Calculated properties

transition-state theory on r2SCAN+rVV10 run on W(110) (clean surface), reaction C3H7Si* → C3H7* + Si* at a full inhibitor layer of trichloro(propyl)silane (bound by Si(nPr)Cl3 → SiC3H7* + 3 Cl*; 1.3 per nm²), A = 1.48 nm² per cell (remark: this method missed its lab check on layers' densities and losses; the products may lie far above their lowest places; with estimated vibrations) finished: log10 of the reverse rate constant in s⁻¹ at 250 °C = 10.4
transition-state theory on rev-vdW-DF2//r2SCAN+rVV10 run on bare TiN(100), reaction C2H5S2* → C2H4 + HS* + S* at a full inhibitor layer of 1,2-ethanedithiol (bound by ethanedithiol → C2H5S2* + ½ H2; 3.4 per nm²), 1.78 nm² cell (remark: r2SCAN+rVV10 missed its lab check on layers' densities and losses; a structure isn't fully relaxed; other bonds change too; the products may lie far above their lowest places; the reference surface relaxed to a lower form; with estimated vibrations) finished: log10 of the reverse rate constant in s⁻¹ at 250 °C = 2.2